First-principles data

Si3H8 adsorbed on amorphous Si3N4, surface groups: 4.3 NH2/nm² + 4.3 NH/nm² (1.16 nm² surface unit cell) was studied in transition-state theory on r²SCAN+rVV10 (remark: not checked against measurements; one patch of a glass that a learned potential made; the slab has a lower form), where its Arrhenius parameter Ea of molecular desorption at 250 °C equals 0.49 eV, its log10 of the prefactor of molecular desorption in s⁻¹ at 250 °C equals 17.1, its log10 k_des (k_des in s⁻¹) for desorption of the intact molecule at 150 °C equals 11.2, its log10 k_des (k_des in s⁻¹) for desorption of the intact molecule at 250 °C equals 12.4 and its log10 k_des (k_des in s⁻¹) for desorption of the intact molecule at 350 °C equals 13.1.
Within transition-state theory on optB88-vdW//r²SCAN+rVV10, MoCl5 adsorbed on a full inhibitor layer of butanoic acid (bound by nPrCOOH + OH* → C4H7O2* + H2O; 3.4 per nm²) on amorphous SiO2 with 4.1 OH/nm² (1.45 nm² surface unit cell) (remark: not checked against measurements; one patch of a glass that a learned potential made; the slab has a lower form; with estimated vibrations) is found to have an Arrhenius parameter Ea of molecular desorption at 400 °C of 1.37 eV, a log10 k_des (k_des in s⁻¹) for desorption of the intact molecule at 250 °C of 4.3, a log10 k_des (k_des in s⁻¹) for desorption of the intact molecule at 400 °C of 7.3 and a log10 k_des (k_des in s⁻¹) for desorption of the intact molecule at 550 °C of 9.2.
Tetrakis(dimethylamido)hafnium adsorbed on a full inhibitor layer of (dimethylamino)trimethylsilane (bound by SiMe3(NMe2) → SiC5H14N* + ½ H2; 2.0 per nm²), less one molecule per cell, on bare W(110) (1.48 nm² cell) was studied in transition-state theory on r²SCAN+rVV10 (remark: not checked against measurements; with estimated vibrations), where its Arrhenius parameter Ea of molecular desorption at 250 °C equals 2.43 eV, its log10 of the prefactor of molecular desorption in s⁻¹ at 250 °C equals 23.7, its log10 k_des (k_des in s⁻¹) for desorption of the intact molecule at 150 °C equals -5.3, its log10 k_des (k_des in s⁻¹) for desorption of the intact molecule at 250 °C equals 0.3 and its log10 k_des (k_des in s⁻¹) for desorption of the intact molecule at 350 °C equals 4.0.
Within transition-state theory on r²SCAN+rVV10, bis(ethylcyclopentadienyl)ruthenium adsorbed on a full inhibitor layer of pivalic acid (bound by tBuCOOH → C5H9O2* + ½ H2; 3.8 per nm²) on clean Ru(0001) (1.57 nm² surface unit cell) (remark: not checked against measurements; with estimated vibrations) is found to have an Arrhenius parameter Ea of molecular desorption at 250 °C of 0.56 eV, a log10 of the prefactor of molecular desorption in s⁻¹ at 250 °C of 18.2, a log10 k_des (k_des in s⁻¹) for desorption of the intact molecule at 150 °C of 11.5 and a log10 k_des (k_des in s⁻¹) for desorption of the intact molecule at 250 °C of 12.9.
Within transition-state theory on r²SCAN+rVV10, MoOF4 adsorbed on bare Cu(111) (0.88 nm² cell) is found to have an Arrhenius parameter Ea of molecular desorption at 250 °C of 1.20 eV, a log10 of the prefactor of molecular desorption in s⁻¹ at 250 °C of 16.2, a log10 k_des (k_des in s⁻¹) for desorption of the intact molecule at 150 °C of 1.9, a log10 k_des (k_des in s⁻¹) for desorption of the intact molecule at 250 °C of 4.7, a log10 k_des (k_des in s⁻¹) for desorption of the intact molecule at 350 °C of 6.5 and a log10 k_des (k_des in s⁻¹) for desorption of the intact molecule at 450 °C of 7.8.
Within transition-state theory on r²SCAN+rVV10, MoO2Cl2 adsorbed on CoSi2(111) terminating in a Si-Co-Si sandwich layer, without adsorbates (1.10 nm² surface unit cell) (remark: not checked against measurements; the adsorbed molecule has a nearly broken bond) is found to have an Arrhenius parameter Ea of molecular desorption at 250 °C of 3.32 eV, a log10 of the prefactor of molecular desorption in s⁻¹ at 250 °C of 18.9, a log10 k_des (k_des in s⁻¹) for desorption of the intact molecule at 150 °C of -20.7, a log10 k_des (k_des in s⁻¹) for desorption of the intact molecule at 250 °C of -13.1, a log10 k_des (k_des in s⁻¹) for desorption of the intact molecule at 350 °C of -8.0 and a log10 k_des (k_des in s⁻¹) for desorption of the intact molecule at 450 °C of -4.3.
Butylamine adsorbed on clean TiN(100) surface (1.16 nm² surface unit cell) was studied in transition-state theory on rev-vdW-DF2//r²SCAN+rVV10 (remark: not checked against measurements), where its Arrhenius parameter Ea of molecular desorption at 250 °C equals 1.08 eV, its log10 k_des (k_des in s⁻¹) for desorption of the intact molecule at 150 °C equals 5.0, its log10 k_des (k_des in s⁻¹) for desorption of the intact molecule at 250 °C equals 7.5, its log10 k_des (k_des in s⁻¹) for desorption of the intact molecule at 350 °C equals 9.2 and its log10 k_des (k_des in s⁻¹) for desorption of the intact molecule at 450 °C equals 10.3.
Within transition-state theory on rev-vdW-DF2//r²SCAN+rVV10, methoxo(methyl)bis(methylcyclopentadienyl)hafnium adsorbed on a full inhibitor layer of aniline (bound by aniline + OH* → C6H6N* + H2O; 4.2 per nm²), less one molecule per cell, on amorphous HfO2 with 6.7 OH per nm² (1.19 nm² cell) (remark: not checked against measurements; one patch of a glass that a learned potential made; with estimated vibrations) is found to have an Arrhenius parameter Ea of molecular desorption at 250 °C of 0.61 eV, a log10 k_des (k_des in s⁻¹) for desorption of the intact molecule at 150 °C of 11.4 and a log10 k_des (k_des in s⁻¹) for desorption of the intact molecule at 250 °C of 12.9.
Within transition-state theory on rev-vdW-DF2//r²SCAN+rVV10, ethanol adsorbed on Cu2O(100) slab with 5.6 bridge-bonded OH per nm² (native Cu oxide model) (1.43 nm² surface unit cell) (remark: not checked against measurements) is found to have an Arrhenius parameter Ea of molecular desorption at 250 °C of 0.56 eV, a log10 k_des (k_des in s⁻¹) for desorption of the intact molecule at 150 °C of 9.8, a log10 k_des (k_des in s⁻¹) for desorption of the intact molecule at 250 °C of 11.1, a log10 k_des (k_des in s⁻¹) for desorption of the intact molecule at 350 °C of 12.0 and a log10 k_des (k_des in s⁻¹) for desorption of the intact molecule at 450 °C of 12.6.
Within transition-state theory on HSE06-D3(BJ)//r²SCAN+rVV10, MoF6 adsorbed on AlN(0001) with every outermost Al atom capped, 75% by NH2 and 25% by NH3 (1.00 nm² surface unit cell) (remark: not checked against measurements; includes a surface proton's move; the polar slab has an unscreened field) is found to have an Arrhenius parameter Ea of molecular desorption at 250 °C of 1.47 eV, a log10 k_des (k_des in s⁻¹) for desorption of the intact molecule at 150 °C of 1.8, a log10 k_des (k_des in s⁻¹) for desorption of the intact molecule at 250 °C of 5.1, a log10 k_des (k_des in s⁻¹) for desorption of the intact molecule at 350 °C of 7.4 and a log10 k_des (k_des in s⁻¹) for desorption of the intact molecule at 450 °C of 9.0.
Within transition-state theory on rev-vdW-DF2//r²SCAN+rVV10, MoOF4 adsorbed on a full inhibitor layer of butanethiol (bound by BuSH → C4H9S* + ½ H2; 5.9 per nm²), less one molecule per cell, on clean Mo(110) (1.54 nm² surface unit cell) (remark: not checked against measurements; it binds more strongly between the inhibitors; the adsorbed precursor is ionized, so this holds only at about one per cell; with estimated vibrations) is found to have an Arrhenius parameter Ea of molecular desorption at 400 °C of 1.08 eV, a log10 k_des (k_des in s⁻¹) for desorption of the intact molecule at 250 °C of 5.5, a log10 k_des (k_des in s⁻¹) for desorption of the intact molecule at 400 °C of 7.8 and a log10 k_des (k_des in s⁻¹) for desorption of the intact molecule at 550 °C of 9.3.
B2H6 adsorbed on amorphous Si2N2O with 1.7 NH2, 3.4 OH and 3.4 NH per nm² (1.18 nm² cell) was studied in transition-state theory on r²SCAN+rVV10 (remark: not checked against measurements; one patch of a glass that a learned potential made; the slab has a lower form), where its Arrhenius parameter Ea of molecular desorption at 250 °C equals 0.27 eV, its log10 of the prefactor of molecular desorption in s⁻¹ at 250 °C equals 14.9, its log10 k_des (k_des in s⁻¹) for desorption of the intact molecule at 150 °C equals 11.6, its log10 k_des (k_des in s⁻¹) for desorption of the intact molecule at 250 °C equals 12.3, its log10 k_des (k_des in s⁻¹) for desorption of the intact molecule at 350 °C equals 12.7 and its log10 k_des (k_des in s⁻¹) for desorption of the intact molecule at 450 °C equals 12.9.